Computed values

- 27R-SiC, B replacing Si, 3a (0, 0, 0.44): r²SCAN with HSE06 band edges (remark: further charges may be stable) trap level E$_t$ − E$_v$ (-/0) 0.55 eV, trap depth E$_c$ − E$_t$ (-/0) 2.37 eV [experiment: SiC (4H, P63mc): defect level above the valence band = 0.35 eV (for B, acceptor, Si site); SiC (6H, P63mc): defect level above the valence band = 0.39 eV (for B, acceptor, thermal ionisation)]
- delafossite InAgO$_2$, Ag self-interstitial: DD-RSH-CAM trap level E$_t$ − E$_v$ (0/+) 2.30 eV, trap depth E$_c$ − E$_t$ (0/+) 0.06 eV
- ZnBa$_2$Sb$_2$ (Ibam), Ba vacancy defect: r²SCAN+rVV10 with HSE06 band edges trap level E$_t$ − E$_v$ (-/0) 0.02 eV, trap depth E$_c$ − E$_t$ (-/0) 0.78 eV, trap level E$_t$ − E$_v$ (2-/-) 0.07 eV, trap depth E$_c$ − E$_t$ (2-/-) 0.72 eV
- Ti$_3$Mg$_2$O$_8$ (P6$_3$mc), O vacancy defect, 6c position, (x, y, z) = (0.16, 0.84, 0.27): r²SCAN with HSE06 band edges (remark: further charges may be stable) trap level E$_t$ − E$_v$ (+/2+) 3.38 eV, trap depth E$_c$ − E$_t$ (+/2+) 1.01 eV
- Hf$_2$CuLaN$_4$ (Cmcm), Hf antisite on the La site: DD-RSH-CAM (remark: further charges may be stable) trap level E$_t$ − E$_v$ (0/+) 1.02 eV, trap depth E$_c$ − E$_t$ (0/+) 0.00 eV
- Al$_3$DyCl$_{12}$ (P3$_1$12), Ti replacing Al, 6c position, (x, y, z) = (0.03, 0.44, 0.27): HSE06 (remark: 4f levels left out) trap level E$_t$ − E$_v$ (0/+) 2.13 eV, trap depth E$_c$ − E$_t$ (0/+) 3.58 eV, trap level E$_t$ − E$_v$ (-/0) 5.43 eV, trap depth E$_c$ − E$_t$ (-/0) 0.27 eV
- BN (F-43m), defect pair of a B vacancy defect and Be replacing B: PBE0 (remark: Be_B–v_B(-3) may not be converged; Be_B–v_B can rearrange into a lower defect) trap level E$_t$ − E$_v$ (3-/2-) 3.74 eV
- α-Al2O3 (R-3c), Y on Al's site next to a vacancy of O: HSE06 trap level E$_t$ − E$_v$ (2-/-) 7.84 eV, trap depth E$_c$ − E$_t$ (2-/-) 0.26 eV
- wolframite InTaO4 (P2/c), O vacancy, site 4g at 0.24 0.12 0.6: r²SCAN with HSE06 band edges (remark: further charges may be stable) trap level E$_t$ − E$_v$ (0/2+) 3.26 eV, trap depth E$_c$ − E$_t$ (0/2+) 2.04 eV, trap level E$_t$ − E$_v$ (-/0) 4.75 eV, trap depth E$_c$ − E$_t$ (-/0) 0.55 eV, trap level E$_t$ − E$_v$ (2-/-) 4.92 eV, trap depth E$_c$ − E$_t$ (2-/-) 0.38 eV
- β-Y$_2$Si$_2$O$_7$, Si vacancy defect: r²SCAN with HSE06 band edges (remark: further charges may be stable) trap level E$_t$ − E$_v$ (4-/2-) 3.59 eV, trap depth E$_c$ − E$_t$ (4-/2-) 3.00 eV
- BiTeI (P2$_1$/m), Sn replacing Bi: HSE06 trap level E$_t$ − E$_v$ (0/+) 0.56 eV, trap depth E$_c$ − E$_t$ (0/+) 1.17 eV, trap level E$_t$ − E$_v$ (-/0) 0.71 eV, trap depth E$_c$ − E$_t$ (-/0) 1.02 eV
- AlAgO$_2$ (P6$_3$/mmc), Sr replacing Ag: r²SCAN with HSE06 band edges (remark: further charges may be stable) trap level E$_t$ − E$_v$ (0/+) 2.77 eV, trap depth E$_c$ − E$_t$ (0/+) 0.07 eV
- ZnLa$_2$BaS$_5$ (I4/mcm), N replacing S, at fractional coordinates (0.15, 0.65, 0.36), position 16l: r²SCAN with HSE06 band edges trap level E$_t$ − E$_v$ (+/2+) 0.57 eV, trap depth E$_c$ − E$_t$ (+/2+) 1.76 eV, trap level E$_t$ − E$_v$ (-/+) 0.81 eV, trap depth E$_c$ − E$_t$ (-/+) 1.52 eV
- CuBSeS (Cc), S vacancy defect: DD-RSH-CAM trap level E$_t$ − E$_v$ (0/2+) 0.73 eV, trap depth E$_c$ − E$_t$ (0/2+) 1.95 eV, trap level E$_t$ − E$_v$ (-/0) 1.36 eV, trap depth E$_c$ − E$_t$ (-/0) 1.32 eV, trap level E$_t$ − E$_v$ (2-/-) 2.12 eV, trap depth E$_c$ − E$_t$ (2-/-) 0.56 eV
- SnAg$_2$Se$_2$S (Cmc2$_1$), F replacing Se: HSE06 (remark: further charges may be stable) trap level E$_t$ − E$_v$ (-/+) 0.80 eV, trap depth E$_c$ − E$_t$ (-/+) 0.02 eV
- CdInPS (R3m), Mg on In's site: HSE06 trap level E$_t$ − E$_v$ (-/0) 0.06 eV, trap depth E$_c$ − E$_t$ (-/0) 1.52 eV
- In$_2$Te$_3$ (I4$_1$md), In self-interstitial: HSE06 (remark: further charges may be stable) trap level E$_t$ − E$_v$ (+/2+) 0.01 eV, trap depth E$_c$ − E$_t$ (+/2+) 1.91 eV, trap level E$_t$ − E$_v$ (0/+) 1.85 eV, trap depth E$_c$ − E$_t$ (0/+) 0.07 eV
- SnSr$_2$ (Pnma), Li interstitial defect: r²SCAN with HSE06 band edges trap level E$_t$ − E$_v$ (0/+) 0.58 eV, trap depth E$_c$ − E$_t$ (0/+) 0.01 eV
- In$_2$Ag$_2$Te$_3$S (C2), F replacing Te, 2a (0, 0.73, 0): r²SCAN+rVV10 with HSE06 band edges (remark: further charges may be stable) trap level E$_t$ − E$_v$ (-/+) 0.98 eV, trap depth E$_c$ − E$_t$ (-/+) 0.08 eV
- ZnCd$_4$Se$_5$ (R3m), Se antisite on the Zn site: DD-RSH-CAM trap level E$_t$ − E$_v$ (+/2+) 0.24 eV, trap depth E$_c$ − E$_t$ (+/2+) 1.84 eV, trap level E$_t$ − E$_v$ (0/+) 0.61 eV, trap depth E$_c$ − E$_t$ (0/+) 1.47 eV, trap level E$_t$ − E$_v$ (-/0) 2.03 eV, trap depth E$_c$ − E$_t$ (-/0) 0.05 eV
- monoclinic HfO$_2$ (P2$_1$/c), defect pair of Ta replacing Hf and S replacing O: HSE06 (remark: S_O–Ta_Hf(+5) may not be converged; the host may rearrange around S_O–Ta_Hf(+5); a level of S_O–Ta_Hf may be missing) trap level E$_t$ − E$_v$ (3+/5+) 1.30 eV, trap depth E$_c$ − E$_t$ (3+/5+) 4.38 eV
- Ag2CdSiS4 (Pmn21), Cd vacancy: r²SCAN with HSE06 band edges (remark: further charges may be stable) trap level E$_t$ − E$_v$ (-/0) 0.10 eV, trap depth E$_c$ − E$_t$ (-/0) 2.10 eV, trap level E$_t$ − E$_v$ (2-/-) 0.91 eV, trap depth E$_c$ − E$_t$ (2-/-) 1.29 eV
- β-YF$_3$, F vacancy defect, on the 8d position, fractional coordinates 0.17, 0.56, 0.88: HSE06 (remark: further charges may be stable) trap level E$_t$ − E$_v$ (0/+) 7.44 eV, trap depth E$_c$ − E$_t$ (0/+) 2.80 eV, trap level E$_t$ − E$_v$ (-/0) 8.31 eV, trap depth E$_c$ − E$_t$ (-/0) 1.94 eV
- Si$_2$N$_2$O (Cmc2$_1$), defect pair of a N vacancy defect and B replacing Si: r²SCAN (remark: B_Si–v_N(+2) can rearrange into a lower defect; B_Si–v_N can rearrange into a lower defect) trap level E$_t$ − E$_v$ (0/2+) 0.25 eV
- GaInN$_2$ (I-42d), Si replacing Ga: DD-RSH-CAM trap level E$_t$ − E$_v$ (0/+) 1.59 eV, trap depth E$_c$ − E$_t$ (0/+) 0.01 eV
- 1T-TiS$_2$, H interstitial defect: r²SCAN+rVV10 with HSE06 band edges trap level E$_t$ − E$_v$ (0/+) 0.62 eV, trap depth E$_c$ − E$_t$ (0/+) 0.00 eV
- TiBa$_2$S$_4$ (Pnma), Nb replacing Ti: r²SCAN+rVV10 with HSE06 band edges (remark: further charges may be stable) trap level E$_t$ − E$_v$ (0/+) 2.23 eV, trap depth E$_c$ − E$_t$ (0/+) 0.73 eV
- CdHgTe$_2$ (Cm), Te vacancy defect, 2a (0.44, 0, 0.81): r²SCAN+rVV10 with HSE06 band edges (remark: further charges may be stable) trap level E$_t$ − E$_v$ (0/2+) 0.39 eV, trap depth E$_c$ − E$_t$ (0/2+) 0.34 eV
- alpha-GeSe (Pnma), interstitial H: HSE06 trap level E$_t$ − E$_v$ (-/+) 0.95 eV, trap depth E$_c$ − E$_t$ (-/+) 0.41 eV
- LiSi$_2$N$_3$ (Cmc2$_1$), Pr replacing Li: r²SCAN with HSE06 band edges (remark: 4f levels left out) trap level E$_t$ − E$_v$ (2-/-) 5.46 eV, trap depth E$_c$ − E$_t$ (2-/-) 1.05 eV
- W$_3$Sc$_2$O$_{12}$ (Pbcn), Cl replacing O, on the 8d position, fractional coordinates 0.17, 0.36, 0.2: HSE06 trap level E$_t$ − E$_v$ (0/+) 4.15 eV, trap depth E$_c$ − E$_t$ (0/+) 1.60 eV, trap level E$_t$ − E$_v$ (-/0) 5.36 eV, trap depth E$_c$ − E$_t$ (-/0) 0.39 eV
- CuBiOSe (P4/nmm), H interstitial defect: r²SCAN with HSE06 band edges (remark: further charges may be stable) trap level E$_t$ − E$_v$ (-/+) 1.04 eV, trap depth E$_c$ − E$_t$ (-/+) 0.09 eV